Simulation summary

formula  space group  case  theory  calculated bandgap energy [eV]
ordered Mg0.125Zn0.875Se  #216  -  HSE  2.55
GeSiS3  #14  -  r²SCAN+rVV10  2.31
Sr16Zr7TeO32  P1  -  r²SCAN0  4.12
Bi3Sb2Br15  #36  -  HSE  2.95
BiW2S4Cl3  P312  -  HSE  1.88
Gd4Bi2O9  #87  -  HSE  3.45
bismuth iron garnet (Bi3Fe5O12)  -  -  HSE  3.19
InAsS  #156  -  optB86b-vdW  0.00
MgPd2Pb  I4/mmm  -  r²SCAN  0.00
Sr6Zn3Ga2Ge2Se16  #199  -  HSE  2.60
Cd3(CO3)(SeO3)(OH)2  Pnma  -  HSE  4.82
AcWO4Cl  #14  start: r²SCAN  GW (G0W0 from r²SCAN)  6.29
VO2Br  P21/m  -  r²SCAN+rVV10  1.81
CdIn2GeN4  #121  -  DD-r²SCANH with spin-orbit coupling  1.27
NaPb6GdTh8Cl48  #147  -  HSE  4.90
Mg16ThSi7O32  #215  -  r²SCAN0  7.75